Calculated properties

Cd4 Ge1 O8 Si1 (P2/m) / GGA-PBEsol / E_form -1.6 eV atom⁻¹
ordered Ta₂In₀.₅Ga₀.₅ (C2/m) / BLYP (remark: doubtful: it includes the strain energy of another functional's geometry) / E_form 0.2 eV atom⁻¹
Mn4 Nb1 Ti3 (Pmmm) / r²SCAN / E_form -0.1 eV atom⁻¹
Mn1 S6 Y2 Zr1 (R3) / TM (remark: doubtful: it includes the strain energy of another functional's geometry) / E_form -1.7 eV atom⁻¹
F1 O3 Sc1 Sr2 (P4/nmm) / SevenNet-l3i5 (machine-learned potential) / E_form -3.3 eV atom⁻¹
CoCu3Sn4 (P4/mmm) / GGA-PBEsol / E_form 0.2 eV atom⁻¹
Hf3ZrSb2As2 (P-6m2) / r²SCAN / E_form -1.0 eV atom⁻¹
Ag1 La1 Mg1 Pb2 (I4̄m2) / HSE / E_form -0.4 eV atom⁻¹
Al2 Ba1 Nb1 O6 (I4̄2m) / LAK (remark: doubtful: it includes the strain energy of another functional's geometry) / E_form -2.8 eV atom⁻¹
In2 Rh1 (Fm3̄m) / HSE / E_form -0.5 eV atom⁻¹
Ag2 Ga1 La4 Ni1 (R3̄m) / GGA-PBEsol / E_form -0.3 eV atom⁻¹
Au1 Ba2 Br1 S2 (R3̄m) / BEEF-vdW / E_form -1.7 eV atom⁻¹
Ba1 Ca1 Ga1 O6 Ru1 (F4̄3m) / GGA-PBEsol (remark: not the ground state) / E_form -2.0 eV atom⁻¹
Ti5Co4Al (P4/mmm) / PET-OMat-S (machine-learned potential) / E_form -0.4 eV atom⁻¹
Lu1 Se4 Ta1 (P2/c) / DFT-LDA (remark: doubtful: it includes the strain energy of another functional's geometry) / E_form -1.0 eV atom⁻¹
Pd2 Sb1 Te3 (P3̄m1) / HSE / E_form -0.4 eV atom⁻¹
Cr2 Mo1 N2 Nb1 (P4mm) / SevenNet-l3i5 (machine-learned potential) / E_form -0.5 eV atom⁻¹
S4 Sn1 Zr1 (Imm2) / r2SCAN+rVV10 / E_form -1.2 eV atom⁻¹
Zr12Al5TlN6 (P-62m) / GGA-PBEsol / E_form -1.2 eV atom⁻¹
Bi1 In1 Te1 (Pnma) / GGA-PBEsol / E_form -0.2 eV atom⁻¹
ordered Sn₀.₂₅Si₀.₇₅S₂ (C2) / N12 / E_form -0.6 eV atom⁻¹
Mo1 Re1 Se6 Ti1 (P3m1) / LAK (remark: doubtful: it includes the strain energy of another functional's geometry) / E_form -0.6 eV atom⁻¹
As2 Hg1 P2 Zn1 (C2), C2 order with 83% unlike pairs / WC (remark: doubtful: it includes the strain energy of another functional's geometry) / E_form -0.1 eV atom⁻¹
GaCdBi2 (Fm-3m) / rMS-RPBEl / E_form 0.1 eV atom⁻¹
Al3 Co4 Ni3 (P3m1) / HSE / E_form -0.1 eV atom⁻¹
C1 Ge6 Hf1 Si6 (Cm) / SCAN (remark: doubtful: it includes the strain energy of another functional's geometry) / E_form 0.2 eV atom⁻¹
HfTaNbWSi2 (Ama2) / PET-MAD-S 1.6 (machine-learned potential) / E_form -0.5 eV atom⁻¹
Al1 La1 O6 Ru2 (R3) / DFT-LDA (remark: doubtful: it includes the strain energy of another functional's geometry) / E_form -2.2 eV atom⁻¹
Re4Fe2PtPd3 (P4mm) / GGA-PBEsol / E_form 0.3 eV atom⁻¹
Se3 Zr2 (R3̄) / SCAN (remark: doubtful: it includes the strain energy of another functional's geometry) / E_form -1.5 eV atom⁻¹
Co2 N1 (Pbcn) / r²SCAN (remark: doubtful) / E_form 0.2 eV atom⁻¹
Cd1 K1 Li1 O2 (C2/m) / r²SCAN / E_form -1.5 eV atom⁻¹